First-principles data

Within r2SCAN+rVV10, the 119Sn Mössbauer effect in Rb3PbSn2Cl9 (P-3m1) is found to have a tin isomer shift referenced to SnO2 or CaSnO3 of 4.23 mm/s, a ΔEQ(Sn) of -0.02 mm/s, a main component Vzz of the EFG tensor at Sn of 0.29 ×10²¹ V/m² and a ηQ(Sn) of 0.00.